Simulation summary

Mg2YPd (Cmcm), Cu substituting for Pd, 1 in 6 / HSE06 / ΔE_sub 1.67 eV
Ge₆STe₅ (P1, No. 1), substitutional arsenic on the tellurium site (site 4 of 5), 1 in 10 / HSE06 / ΔE_sub 0.59 eV